güggenite (MgCu₂O₃) | r2SCAN+U (remark: without scattering by spins) | BTE-calculated LTC along the a axis at room temperature using r2SCAN+U 23.93 W/(m K) | lattice thermal conductivity along the b axis at room temperature (BTE, r2SCAN+U) 17.79 W/(m K) | c-axis lattice thermal conductivity at room temperature from the Boltzmann transport equation with r2SCAN+U 14.23 W/(m K) | lattice thermal conductivity along the most conductive direction at room temperature (BTE, r2SCAN+U) 23.93 W/(m K) | average lattice thermal conductivity of the isotopically pure crystal at room temperature (BTE, r2SCAN+U) 18.99 W/(m K)
BiCu3Co4O12 [Im-3] | r2SCAN+U+rVV10 (remark: without scattering by spins) | BTE-calculated LTC along the a axis at room temperature using r2SCAN+U 8.49 W/(m K) | lattice thermal conductivity along the b axis at room temperature (BTE, r2SCAN+U) 8.49 W/(m K) | c-axis lattice thermal conductivity at room temperature from the Boltzmann transport equation with r2SCAN+U 8.49 W/(m K) | average lattice thermal conductivity of the isotopically pure crystal at room temperature (BTE, r2SCAN+U) 8.54 W/(m K) | lattice thermal conductivity along the most conductive direction at room temperature (BTE, r2SCAN+U) 8.49 W/(m K)
alpha-copper(II) orthovanadate [#2] | r2SCAN+U (remark: without scattering by spins) | BTE-calculated LTC along the a axis at room temperature using r2SCAN+U 3.06 W/(m K) | lattice thermal conductivity along the b axis at room temperature (BTE, r2SCAN+U) 1.99 W/(m K) | c-axis lattice thermal conductivity at room temperature from the Boltzmann transport equation with r2SCAN+U 2.80 W/(m K) | lattice thermal conductivity along the most conductive direction at room temperature (BTE, r2SCAN+U) 3.80 W/(m K) | average lattice thermal conductivity of the isotopically pure crystal at room temperature (BTE, r2SCAN+U) 2.62 W/(m K)
triclinic Mo₂La₃O₁₀ [#1] | r2SCAN+U (remark: without scattering by spins) | BTE-calculated LTC along the a axis at room temperature using r2SCAN+U 2.60 W/(m K) | lattice thermal conductivity along the b axis at room temperature (BTE, r2SCAN+U) 2.25 W/(m K) | c-axis lattice thermal conductivity at room temperature from the Boltzmann transport equation with r2SCAN+U 2.16 W/(m K) | lattice thermal conductivity along the most conductive direction at room temperature (BTE, r2SCAN+U) 2.65 W/(m K) | average lattice thermal conductivity of the isotopically pure crystal at room temperature (BTE, r2SCAN+U) 2.28 W/(m K)
tetragonal Cu₂SrBaO₄ [#123] | r2SCAN+U (remark: without scattering by spins) | BTE-calculated LTC along the a axis at room temperature using r2SCAN+U 8.42 W/(m K) | lattice thermal conductivity along the b axis at room temperature (BTE, r2SCAN+U) 8.42 W/(m K) | c-axis lattice thermal conductivity at room temperature from the Boltzmann transport equation with r2SCAN+U 3.66 W/(m K) | lattice thermal conductivity along the most conductive direction at room temperature (BTE, r2SCAN+U) 8.42 W/(m K) | average lattice thermal conductivity of the isotopically pure crystal at room temperature (BTE, r2SCAN+U) 6.88 W/(m K)
orthorhombic MnNaAsO₄ [#62] | r2SCAN+U (remark: without scattering by spins) | BTE-calculated LTC along the a axis at room temperature using r2SCAN+U 2.42 W/(m K) | lattice thermal conductivity along the b axis at room temperature (BTE, r2SCAN+U) 3.41 W/(m K) | c-axis lattice thermal conductivity at room temperature from the Boltzmann transport equation with r2SCAN+U 3.04 W/(m K) | lattice thermal conductivity along the most conductive direction at room temperature (BTE, r2SCAN+U) 3.41 W/(m K) | average lattice thermal conductivity of the isotopically pure crystal at room temperature (BTE, r2SCAN+U) 2.96 W/(m K)
triclinic copper titanate (CuTiO₃) [#2] | r2SCAN+U (remark: without scattering by spins) | BTE-calculated LTC along the a axis at room temperature using r2SCAN+U 9.08 W/(m K) | lattice thermal conductivity along the b axis at room temperature (BTE, r2SCAN+U) 8.49 W/(m K) | c-axis lattice thermal conductivity at room temperature from the Boltzmann transport equation with r2SCAN+U 9.41 W/(m K) | lattice thermal conductivity along the most conductive direction at room temperature (BTE, r2SCAN+U) 10.12 W/(m K) | average lattice thermal conductivity of the isotopically pure crystal at room temperature (BTE, r2SCAN+U) 8.09 W/(m K)
orthorhombic Fe₃MnO₅ [#63] | r2SCAN+U (remark: without scattering by spins) | BTE-calculated LTC along the a axis at room temperature using r2SCAN+U 6.96 W/(m K) | lattice thermal conductivity along the b axis at room temperature (BTE, r2SCAN+U) 4.74 W/(m K) | c-axis lattice thermal conductivity at room temperature from the Boltzmann transport equation with r2SCAN+U 3.74 W/(m K) | lattice thermal conductivity along the most conductive direction at room temperature (BTE, r2SCAN+U) 6.96 W/(m K) | average lattice thermal conductivity of the isotopically pure crystal at room temperature (BTE, r2SCAN+U) 5.15 W/(m K)